First-principles data

Crystal	Space group	Case	Theory	Remark	Lowest of the three local vibrational mode energies of O (host atoms fixed) [meV]	O vibrational energy ħω (middle of three modes, frozen host lattice) [meV]	ħω_max of the three O modes (fixed host) [meV]
hexagonal Ta5N6	P63/mcm, hexagonal	V_Ta–O complex, energetically preferred Ta site, 2 Ta and 4 N in the coordination shell of O	r2SCAN meta-GGA	the real crystal is probably full of vacancies, unlike this ideal one	43	77	93